{"formula": "TaW₄Nb", "sg": "Cmm2", "xc": "MACE-MPA-0 (machine-learned potential)", "wavenumber of the lowest-lying optical phonon at the Brillouin zone centre (negative if imaginary) [cm-1]": 52.95}
{"formula": "KAgCdSeS", "sg": "P-1", "xc": "DFT (r2SCAN)", "effective mass of electrons [m0]": 0.38}
{"formula": "La₂Br₄ICl", "sg": "Amm2", "case": "+1.2% shear, axes [010] and [100]", "xc": "DFT (r2SCAN)", "mean nearest-neighbour (NN) spacing [Å]": 3.029, "d_min(Cl–first shell) [Å]": 2.823, "distance from Cl to its farthest first-shell neighbor [Å]": 2.823}
{"formula": "MgZnS₂", "sg": "Pmc2₁", "xc": "DFT (PBEsol)", "atomic volume [A^3/atom]": 21}